{"compound": "surface-bound AlF on the (100) facet of iridium", "system": "A = 1.19 nm²", "method": "rev-vdW-DF2", "remark": "not checked against measurements", "mean adsorption energy per adsorbate at 13.4 per nm² (negative values mean binding) [eV]": -3.72}